Simulation summary

r2SCAN+rVV10 predicts that polar orthorhombic (Pca21) Hf0.5Zr0.5O2 with Sr on 6.25% of the cation sites and compensating vacancies on 3.12% of the O sites ((111) film at +2% biaxial strain, one quasi-random Hf15Zr15Sr2O62 cell, uniform polarization reversal through the tetragonal structure) (remark: not checked against measurements; the tetragonal structure is distorted; the reversed state isn't stable) has a barrier to reach the tetragonal phase of 2.0 meV per formula unit.
r2SCAN+rVV10 gives Hf0.5Zr0.5O2:Ba (Pca2₁, 3.12% cation-site substitution, 1.56% of O sites vacant for charge balance) ((111) film, +1% biaxial strain, Zr16Hf15BaO63 SQS cell, homogeneous polarization switching via the tetragonal phase) (remark: not checked against measurements; the reversed state isn't stable) a barrier to reach the tetragonal phase of 42.6 meV per formula unit.
HSE06 on r2SCAN+rVV10 geometries gives polar orthorhombic (Pca21) Hf0.25Zr0.75O2 with Ca on 6.25% of the cation sites and compensating vacancies on 3.12% of the O sites (stress-free, one quasi-random Zr23Hf7Ca2O62 cell, uniform polarization reversal through the tetragonal structure) (remark: not checked against measurements; the tetragonal structure is distorted; the reversed state isn't stable) a barrier to reach the tetragonal phase of 26.6 meV per formula unit.